Simulation summary

Formula & Symmetry & Functional & Result & experimental value \\
\hline
Li2O (lithium oxide) & Fm-3m & r2SCANh & theoretical energy gap 6.61 eV & band gap = 8.0 eV (single crystal) \\
W & Im-3m & RPBE & G_iso 147 GPa; polycrystalline Young's modulus E 379 GPa; orientation-averaged Poisson's ratio 0.286; elastic constant C11 506 GPa; elastic constant C12 190 GPa; elastic constant C13 190 GPa & shear modulus = 161 GPa (polycrystal, 293 K), Young's modulus = 390 GPa, Poisson's ratio = 0.27 (polycrystal, 298 K), C11 = 523 GPa (cubic, single crystal, 298 K, adiabatic), C12 = 205.8 GPa (single crystal, 293 K, ultrasonic) \\